Formula & Symmetry & Theory & Remark & ΔH$_{f}$ [eV per atom] \\
\hline
TiSnS4 & P2221 & LAK & doubtful: it includes the strain energy of another functional's geometry & -0.90 \\
PtRhCu$_{10}$ & C2/m, #12 & r2SCAN & - & -0.04 \\